DFT (r2SCAN) run on RbCdF3 (space group P6_3mc, no. 186) finished: density = 4.34 g/cm³, cohesive energy = 3.49 eV/atom; vs experimental value: RbCdF3 (perovskite (cubic), Pm-3m): density = 4.971 g/cm³ (298 K, X-ray)
DFT (r2SCAN) run on SrAlSi (space group P-6m2, no. 187) finished: density = 3.17 g/cm³, energy above competing phases = -36 meV/atom, cohesive energy = 3.82 eV/atom, states at Fermi level = 0.39 per eV per atom
r2SCAN+D4 run on HCl phase III finished: density = 1.61 g/cm³, energy above competing phases = -202 meV/atom; vs experimental value: density = 1.56 g/cm³ (solid, corrected to 0 K)
DFT (r2SCAN) run on PdP3 (space group Im-3) finished: density = 4.84 g/cm³, energy above competing phases = 81 meV/atom, cohesive energy = 3.86 eV/atom, states at Fermi level = 0.48 per eV per atom; vs experimental value: density = 5.787 g/cm³ (x-ray)
DFT (r2SCAN) run on NaLi2Zn3Sb3 (space group P3m1) finished: density = 5.18 g/cm³, energy above competing phases = 23 meV/atom, cohesive energy = 2.23 eV/atom
r2SCAN+D4 run on Lu2(CN2)Cl4 (space group C2/m, no. 12) finished: density = 3.78 g/cm³
r2SCAN+rVV10 run on Na6HS2F (space group Fm-3m, no. 225) finished: density = 2.22 g/cm³, energy above competing phases = 46 meV/atom, cohesive energy = 2.99 eV/atom
DFT (r2SCAN) run on CsMoO2(AsO4) (space group Fddd) finished: density = 4.41 g/cm³, energy above competing phases = 3 meV/atom, cohesive energy = 4.78 eV/atom